Simulation summary

| compound | case | theory | remark | log10 of the equilibrium fractional coverage by the intact molecule at 250 °C, ignoring reactions |
|---|---|---|---|---|
| clean tungsten (110) surface | tetrakis(dimethylamido)hafnium adsorbed on a full inhibitor layer of benzenethiol (bound by PhSH → C6H5S* + ½ H2; 2.0 per nm²), less one molecule per cell,, surface cell area 1.48 nm², p = 10 Pa | transition-state theory on r²SCAN+rVV10 | not checked against measurements; with estimated vibrations | 0.0 |